{"formula": "trigonal DyV2O6", "sg": "P-31m", "xc": "HSE06", "calculated energy band gap [eV]": 0.0}
{"formula": "tetragonal ordered Al0.5In0.5O", "sg": "I4mm", "case": "under uniaxial strain of -2% in the [110] direction", "xc": "r2SCAN+D4", "calculated energy band gap [eV]": 2.9}
{"formula": "rhombohedral KAg2Cu3P2", "sg": "R-3m", "xc": "PBEsol", "remark": "without LO-TO splitting", "top zone-centre optical mode [1/cm]": 393}
{"formula": "orthorhombic MgLaNO", "sg": "Pmc2_1", "xc": "PBEsol", "remark": "doubtful", "hole eff. mass (directional harmonic avg.) [m_e]": 1.133}